formula, system, functional, remark, result
pristine rutile GeO2(110), "recoil ejection of Ge from the surface, kick along the outward normal to the Ge atom, which has 6 Ge-O bonds to the surface and lies 1.09 Å below the highest atom, 1.07 nm² cell at 0 K, one trajectory after a recoil of 9.053 eV, the departing fragment being the kicked atoms with any ligands that hung on them, less any that have broken away", r²SCAN molecular dynamics, "may be off, as the trajectory didn't conserve energy well", Δz_frag at t = 10.76 fs 0.50 Å; Δz_frag at t = 25.04 fs 1.03 Å; Δz_frag at t = 42.11 fs 1.56 Å; Δz_frag at t = 60.11 fs 2.02 Å; Δz_frag at t = 87.11 fs 2.53 Å; Δz_frag at t = 132.11 fs 3.01 Å
"non-crystalline Al2O3 with OH, rearranged, then with added HCl at an areal density of 3.6 nm⁻²", "recoil ejection of AlCl(OH2) from the surface, AlCl(OH2) given 10.38 eV along the outward surface normal as one unit, bound by 3 Al-O bonds, Al 1.47 Å beneath the top atom, 1.11 nm² cell, T = 0 K, one MD run, leaving fragment counted as the kicked atoms and any ligands that stayed on them, without those that detached", r²SCAN molecular dynamics, "may be off, as the trajectory didn't conserve energy well; a learned potential made the glass", Δz_frag at t = 141.47 fs 3.50 Å; Δz_frag at t = 189.79 fs 4.00 Å; Δz_frag at t = 247.18 fs 4.50 Å
H-terminated Si0.5Ge0.5(100)-(2×1) (one H per dimer atom) after addition of 2.4 HCl per nm², "recoil ejection of Cl from the surface, kick along the outward normal to the Cl atom, which has 1 Cl-Si bond to the surface and is outermost, 1.22 nm² cell at 0 K, one trajectory after a recoil of 4.203 eV, the departing fragment being the kicked atoms with any ligands that hung on them, less any that have broken away", r²SCAN molecular dynamics, -, Δz_frag at t = 10.71 fs 0.50 Å; Δz_frag at t = 23.46 fs 1.02 Å; Δz_frag at t = 38.86 fs 1.51 Å; Δz_frag at t = 69.66 fs 2.01 Å; Δz_frag at t = 131.26 fs 2.50 Å; Δz_frag at t = 243.46 fs 3.00 Å
"initially bare monoclinic HfO2(-111), then modified (O replaced by 2 Br: 3.1 per nm²)", "recoil ejection of HfBr2 from the surface, kick along the outward normal to the group HfBr2 as a whole with ligands that it shared with its neighbours, which has 4 Hf-O and 3 Br-Hf bonds to the surface and whose Hf lies 2.50 Å below the highest atom, 1.31 nm² cell at 0 K, one trajectory after a recoil of 30.62 eV, the departing fragment being the kicked atoms with any ligands that hung on them, less any that have broken away", r²SCAN molecular dynamics, -, Δz_frag at t = 312.98 fs 6.52 Å
"rearranged form of fluorinated β-Ga2O3(010), with terminal F and bridging F", "recoil ejection of GaF from the surface, kick along the outward normal to the group GaF as a whole with ligands that it shared with its neighbours, which has 2 Ga-O, 3 Ga-F and 1 F-Ga bonds to the surface and whose Ga lies 1.57 Å below the highest atom, 1.37 nm² cell at 0 K, one trajectory after a recoil of 14.49 eV, the departing fragment being the kicked atoms with any ligands that hung on them, less any that have broken away", r²SCAN molecular dynamics, -, Δz_frag at t = 9.47 fs 0.52 Å; Δz_frag at t = 20.1 fs 1.04 Å; Δz_frag at t = 32.06 fs 1.55 Å; Δz_frag at t = 44.54 fs 2.02 Å; Δz_frag at t = 62.05 fs 2.54 Å; Δz_frag at t = 83.26 fs 3.01 Å
"non-crystalline InGaZnO4 with OH, rearranged, then with added HCl at an areal density of 0.9 nm⁻²", "recoil ejection of InCl from the surface, InCl given 10.08 eV along the outward surface normal as one unit, bound by 5 In-O bonds, In 1.94 Å beneath the top atom, 1.16 nm² cell, T = 0 K, one MD run, leaving fragment counted as the kicked atoms and any ligands that stayed on them, without those that detached", r²SCAN molecular dynamics, "may be off, as the trajectory didn't conserve energy well; a learned potential made the glass", Δz_frag at t = 176.8 fs 3.50 Å; Δz_frag at t = 233.8 fs 4.01 Å; Δz_frag at t = 285.92 fs 4.50 Å; Δz_frag at t = 342.76 fs 5.00 Å
H/Al(111) at a coverage of 14.5 atoms/nm², "recoil ejection of AlH from the surface, AlH given 4.146 eV along the outward surface normal as one unit, bound by 3 Al-H bonds, Al 1.58 Å beneath the top atom, 0.83 nm² cell, T = 0 K, one MD run, leaving fragment counted as the kicked atoms and any ligands that stayed on them, without those that detached", r²SCAN molecular dynamics, -, Δz_frag at t = 9.99 fs 0.52 Å; Δz_frag at t = 22.38 fs 1.05 Å; Δz_frag at t = 36.94 fs 1.53 Å; Δz_frag at t = 52.04 fs 2.02 Å; Δz_frag at t = 69.55 fs 2.53 Å; Δz_frag at t = 92.38 fs 3.00 Å